Calculated properties

Formula & Space group & Case & Functional & Calculated energy gap [eV] \\
\hline
Ba3Cu4Sb4 & C2/m & at 4 GPa & r²SCAN & 0.00 \\
Pd$_{2}$Ta$_{2}$GeSi & Pmc2$_{1}$, no. 26 & - & HSE & 0.00 \\